| Formula | Symmetry | Functional | Volume [Å³/atom] |
|---|---|---|---|
| SrCaIrPtSn4 | Amm2 | GGA-PBEsol | 23.0 |